DFT results

Br adsorbed on clean Si(111)-2×2 (adatom and rest-atom structure), 7.8 atoms/nm², reaction HBr(g) → Br(surface) + 1/2 H2(g), 1.53 nm² supercell by r²SCAN+rVV10 (remark: this method missed its lab check on metals; a rebuilt layer, which a real surface needn't reach) -> mean reaction energy (from zero up to this coverage) -1.82 eV
bare Cu(100) following sulfur adsorption, 11.8 × 10¹⁴ cm⁻² S added, reaction 1/2 S2(g) → S(surface), 1.01 nm² supercell by r²SCAN+rVV10 (remark: this method missed its lab check; a rebuilt layer, which a real surface needn't reach) -> mean reaction energy (from zero up to this coverage) -1.83 eV, mean reaction energy (from 7.9 per nm² up to this coverage) -0.94 eV
O/InP(110) with 4.1 O atoms nm⁻² adsorbed on the originally clean surface, reaction 1/2 O2(g) → O(surface), 1.47 nm² supercell by HSE06//r²SCAN+rVV10 (remark: r2SCAN+rVV10 missed its lab check on metals; a rebuilt layer, which a real surface needn't reach) -> mean reaction energy (from zero up to this coverage) -2.90 eV, mean reaction energy (from 2.0 per nm² up to this coverage) -3.14 eV
initially bare W(110), after adsorbing 3.5 S per nm², reaction S(g) → S(surface), 0.85 nm² cell by rev-vdW-DF2//r²SCAN+rVV10 (remark: r2SCAN+rVV10 missed its lab check) -> mean reaction energy (from zero up to this coverage) -6.39 eV
GaN(101̄0) with one OH on each top Ga and one H on each top N, after 2.0 OH per nm² are replaced by Br, reaction OH(surface) + 1/2 Br2(g) → Br(surface) + 1/2 O2(g) + 1/2 H2(g), 0.99 nm² supercell by RPBE//r²SCAN+rVV10 (remark: not checked against measurements) -> mean reaction energy (from zero up to this coverage) 1.39 eV
diamond(100)-(2×1), with one H on each dimer atom, after replacing 4.0 H per nm² by Cl, reaction H(surface) + HCl(g) → Cl(surface) + H2(g), 1.01 nm² supercell by RPBE//r²SCAN+rVV10 (remark: r2SCAN+rVV10 missed its lab check on metals) -> mean reaction energy (from zero up to this coverage) 0.98 eV, mean reaction energy (from 1.0 per nm² up to this coverage) 0.99 eV
bare Rh(100) following iodine adsorption, 3.5 × 10¹⁴ cm⁻² I added, reaction 1/2 I2(g) → I(surface), 1.15 nm² supercell by r²SCAN+rVV10 (remark: this method missed its lab check; its electronic state is in doubt; r2SCAN+rVV10's magnetism here may be an artefact) -> mean reaction energy (from zero up to this coverage) -3.00 eV, mean reaction energy (from 0.9 per nm² up to this coverage) -2.98 eV
12.5 O per nm² adsorbed on Ge(100)-(2×1) with both atoms of every dimer singly capped by Cl, reaction O(g) → O(surface), 1.28 nm² supercell by rev-vdW-DF2//r²SCAN+rVV10 (remark: r2SCAN+rVV10 missed its lab check on metals; a rebuilt layer, which a real surface needn't reach) -> mean reaction energy (from zero up to this coverage) -5.47 eV
bare Al(100) following bromine adsorption, 6.3 × 10¹⁴ cm⁻² Br added, reaction Br(g) → Br(surface), 1.27 nm² supercell by rev-vdW-DF2//r²SCAN+rVV10 (remark: r2SCAN+rVV10 missed its lab check; a rebuilt layer, which a real surface needn't reach) -> mean reaction energy (from zero up to this coverage) -3.14 eV
bixbyite-type Y₂O₃(111) with 4.6 HBr per nm² adsorbed on the clean surface, reaction HBr(g) → HBr(surface, split or whole), 1.94 nm² supercell by r²SCAN+rVV10 (remark: not checked against measurements; a rebuilt layer, which a real surface needn't reach) -> mean reaction energy (from zero up to this coverage) -2.69 eV, mean reaction energy (from 3.1 per nm² up to this coverage) -2.11 eV
initially bare 4H-SiC(112̄0) after adsorption of 7.5 O per nm², reaction 1/2 O2(g) → O(surface), 1.07 nm² supercell by HSE06//r²SCAN+rVV10 (remark: r2SCAN+rVV10 missed its lab check on metals; a rebuilt layer, which a real surface needn't reach) -> mean reaction energy (from zero up to this coverage) -4.27 eV, mean reaction energy (from 3.7 per nm² up to this coverage) -4.63 eV
initially bare tetragonal SrTiO3(001), SrO-ended, after replacing 2.5 O per nm² by S, reaction O(surface) + 1/2 S2(g) → S(surface) + 1/2 O2(g), 1.21 nm² supercell by RPBE//r²SCAN+rVV10 (remark: not checked against measurements) -> mean reaction energy (from zero up to this coverage) 0.56 eV
initially bare (100) surface of ZrN after N→O exchange of 4.8 per nm², reaction N(surface) + 1/2 O2(g) → O(surface) + 1/2 N2(g), 0.84 nm² supercell by RPBE//r²SCAN+rVV10 (remark: not checked against measurements) -> mean reaction energy (from zero up to this coverage) -1.76 eV
bare Ag(111) following bromine adsorption, 10.4 × 10¹⁴ cm⁻² Br added, reaction Br(g) → Br(surface), 0.86 nm² supercell by rev-vdW-DF2//r²SCAN+rVV10 (remark: r2SCAN+rVV10 missed its lab check; a rebuilt layer, which a real surface needn't reach) -> mean reaction energy (from zero up to this coverage) -2.42 eV
m-ZrO₂(001) with 7.5 bridging OH nm⁻², after Cl substitution of 3.7 OH nm⁻², reaction OH(surface) + 1/2 Cl2(g) → Cl(surface) + 1/2 O2(g) + 1/2 H2(g), 1.07 nm² supercell by r²SCAN+rVV10 (remark: not checked against measurements) -> mean reaction energy (from zero up to this coverage) 1.52 eV
rearranged form of fluorinated α-Al2O3(1-102), with terminal F and bridging F, after replacing 0.8 O per nm² by 2 F each, reaction O(surface) + 2 HF(g) → 2 F(surface) + H2O(g), 1.22 nm² cell by (RPA+rSE)@PBEsol//r²SCAN+rVV10 (remark: not checked against measurements; a rebuilt layer, which a real surface needn't reach) -> mean reaction energy (from zero up to this coverage) -2.04 eV